Calculations on AgCuSn [F-43m, #216] with HSE06 yield a density of states within about 0.2 eV of the Fermi energy of 0.305 states/eV per atom and a mean Fermi speed of 13.68 10⁵ m/s.

With r2SCAN, we obtain for the (1 1 0) surface plane of Ag4CuZn5 [P4/mmm, #123] (6.3 Å thick film) a density of states within about 0.2 eV of the Fermi energy of 0.325 states/eV per atom.

Calculations on the (110) surface of Ca2YAg [P4mm] (5.2 Å film) with optB88-vdW yield a density of states within about 0.2 eV of the Fermi energy of 1.020 states/eV per atom.

Calculations on La2Au4Ag3 [Fmmm, #69] with HSE12 yield a density of states within about 0.2 eV of the Fermi energy of 0.414 states/eV per atom.

Calculations on the (1 0 1) surface plane of Zr5MoRh4 [P4/mmm, #123] (12.9 Å thick film) with HSE06 yield a density of states within about 0.2 eV of the Fermi energy of 0.605 states/eV per atom.

Calculations on a (110) film of In2Te (≈12 Å thick, In → Tl substitution at the outermost In sites) with PBEsol yield a density of states within about 0.2 eV of the Fermi energy of 0.365 states/eV per atom.

With HSE06, we obtain for the (1 1 0) surface plane of BaMg3 [Fm-3m, #225] (11.0 Å thick film) a density of states within about 0.2 eV of the Fermi energy of 0.663 states/eV per atom.

With r2SCAN+rVV10, we obtain for CoNi2Sn4 [C2/m, #12] a density of states within about 0.2 eV of the Fermi energy of 0.520 states/eV per atom.